DFT results

MgB3N3Se in P-1 was studied in diffusion Monte Carlo on cohesion (with LDA's fixed nodes), where its DMC cohesive energy equals 5.99 eV atom⁻¹.
SrMnO(BO3) in No. 62 was studied in r2SCAN+U, where its energy gain ΔE of the spin-spiral (SS) state vs. the lowest collinear state equals 0.0 meV per magnetic atom, its deviation from collinearity of the nearest mutually rotated spins in the spin spiral equals 0.00 degrees and its spin-spiral rotation angle per unit length equals 0 ° per nm.
Within HSE06, YCu2O4 in C2/c is found to have a calculated band gap of 1.86 eV.
Within r²SCAN, a Pd2CoSi(011) slab in No. 62 is found to have a work function of 4.85 eV.
Within HSE06, Mn3MoO6 in No. 146 is found to have a cell volume per atom of 11.4 Å³ per atom.
Within r²SCAN, CaFeZnAs2 in No. 129 is found to have a mass density of 5.29 g/cm3, a ΔE vs. competing phases of 81 meV/atom, an energy of cohesion of 3.41 eV atom⁻¹ and an electronic DOS g(E_F) of 0.04 per eV per atom.
Within r²SCAN, AuPO3 in No. 52 is found to have a mass density of 4.94 g/cm3, a ΔE vs. competing phases of 48 meV/atom and an energy of cohesion of 4.58 eV atom⁻¹.
Within r²SCAN, SrCaSn in No. 62 is found to have a magnetization M of 0.00 Bohr magnetons per atom.
Within r²SCAN, a FeCuGa(0001) slab in No. 194 is found to have a specific surface energy of 1.59 J/m².
Fe3O4 in P21/m was studied in r2SCAN+U, where its compression modulus equals 163 GPa. Experimentally, Fe3O4 (magnetite, inverse spinel, Fd-3m) has a bulk modulus of 185.7 GPa (single crystal, adiabatic, VRH average from single-crystal constants, GHz ultrasonic interferometry).
ThCr2Si2-type SrCo2Si2 in No. 139 was studied in r²SCAN, where its heat of formation equals -0.46 eV atom⁻¹.
Within r2SCAN+DMFT at 600 K with a fixed double counting, paramagnetic, Li2LaFe4As4 in I4/mmm (double counting: fixed, bands: r2scan, kelvin: 600) is found to have a gap in the paramagnetic DMFT spectral function of 0.0 eV, a largest long-lived local moment along one axis in paramagnetic DMFT of 1.30 Bohr magnetons and a largest equal-time local moment ⟨m_z²⟩^(1/2) from dynamical mean-field theory (DMFT) of 2.16 Bohr magnetons.